{"compound": "NiZnAs", "space_group": "F-43m", "method": "r²SCAN", "magnetic moment per atom [Bohr magnetons per atom]": 0.00}
{"compound": "Pt5In4Al6", "space_group": "I4/mmm", "method": "r²SCAN", "magnetic moment per atom [Bohr magnetons per atom]": 0.00}